First-principles data

Zn₂NiPt (space group No. 47), (110) facet, film thickness 8.6 Å by PET-OMat-S (machine-learned potential) → surface energy σ 1.28 J/m2
Na₉Ba (space group No. 187), (11-20) facet, film thickness 7.8 Å by PET-OMat-S (machine-learned potential) → surface energy σ 0.18 J/m2
MgGePAs (space group No. 160), (11-20) facet, film thickness 6.0 Å by PBEsol → surface energy σ 0.48 J/m2
GaIn₂As₃ (space group No. 44), (100) facet, film thickness 6.4 Å by PET-MAD-S 1.6+D3(BJ) (machine-learned potential) → surface energy σ 0.76 J/m2
IrO2 (space group P42/mnm), (100) surface, 11.2 Å film by PBE (remark: doubtful: it includes the strain energy of another functional's geometry) → surface energy σ 1.88 J/m2
Cd₂AuAgSb₂ (space group No. 160), (11-20) facet, film thickness 9.4 Å by MACE-MPA-0 (machine-learned potential) → surface energy σ 0.46 J/m2
trigonal tellurium, (0001) facet, film thickness 4.0 Å by PET-MAD-S 1.6 (machine-learned potential) → surface energy σ 0.34 J/m2
β-gallium oxide (space group No. 12), (100) facet, film thickness 17.9 Å by PBEsol → surface energy σ 0.59 J/m2
cadmium metavanadate (space group No. 12), (010) facet, film thickness 7.2 Å by SevenNet-0 (machine-learned potential) → surface energy σ 0.45 J/m2
rutile magnesium fluoride, (001) facet, film thickness 4.5 Å by LDA → surface energy σ 1.36 J/m2
GeSiO4 (space group P21/c), (010) surface, 6.5 Å film by PET-OMAD-S (machine-learned potential) → surface energy σ 1.13 J/m2
copper, (111) facet, film thickness 10.3 Å by r2SCAN → surface energy σ 1.59 J/m2; vs experiment: Cu (Fm-3m): mean surface energy = 1.72 J/m² (solid at melting point)
Sn₈CuAu (space group No. 21), (010) facet, film thickness 11.8 Å by PBE → surface energy σ 0.31 J/m2
mercury (space group No. 194), (11-20) facet, film thickness 21.1 Å by r²SCAN+D3(BJ)-ATM → surface energy σ 0.32 J/m2
tungsten (space group No. 223), (001) facet, film thickness 5.7 Å by PBE (remark: doubtful: it includes the strain energy of another functional's geometry) → surface energy σ 3.56 J/m2; vs experiment: W (Im-3m): mean surface energy = 2.9 J/m² (crystal-vapour)
beta-tin Si (space group I41/amd), (001) surface, 7.9 Å film by PBEsol (remark: doubtful: it includes the strain energy of another functional's geometry) → surface energy σ 1.13 J/m2; vs experiment: Si (Fd-3m): surface energy = 1.24 J/m² (single crystal, solid-vapour)
ordered Hf₀.₅Ti₀.₅O₂ (space group No. 13), (001) facet, film thickness 5.1 Å by PBE → surface energy σ 1.02 J/m2
tetragonal lithium indium oxide, (100) facet, film thickness 8.7 Å by PBE (remark: doubtful: it includes the strain energy of another functional's geometry) → surface energy σ 0.62 J/m2
ordered CuIn₀.₅Al₀.₅O₂ (space group No. 164), (11-20) facet, film thickness 6.1 Å by PBEsol → surface energy σ 0.81 J/m2
MoHfN₂ (space group No. 187), (11-20) facet, film thickness 7.2 Å by PBEsol → surface energy σ 1.54 J/m2
IrRuGeSi (space group No. 99), (110) facet, film thickness 10.3 Å by AM05 (remark: doubtful: it includes the strain energy of another functional's geometry) → surface energy σ 1.41 J/m2
Ni₂MnSi (space group No. 225), (110) facet, film thickness 4.0 Å by PET-OMat-S (machine-learned potential) → surface energy σ 1.45 J/m2
titanium monosilicide (space group No. 65), (100) facet, film thickness 3.7 Å by PET-OMat-S (machine-learned potential) → surface energy σ 1.53 J/m2
Al₃CoRu₂ (space group No. 65), (100) facet, film thickness 8.3 Å by SevenNet-0 (machine-learned potential) → surface energy σ 2.29 J/m2